DFT results

At the DFT-HSE06 level, the (11-20) surface of PtSbSe [P3m1] (11.7 Å film) (remark: doubtful: it includes the strain energy of another functional's geometry) shows a surface energy of 0.69 J/m2.

According to DFT-r2SCAN, the (100) surface of VNi3 [Pmmn] (4.0 Å film) has a surface energy of 2.45 J/m2.

At the DFT-r2SCAN level, the (100) surface of Y4Ga2O [I4/mmm] (6.7 Å film) shows a surface energy of 1.17 J/m2.

At the DFT (LDA) level, a (010) slab of Ag2AsS3 [#44] (22.8 Å film) (remark: doubtful: it includes the strain energy of another functional's geometry) shows a surface energy of 0.33 J/m2.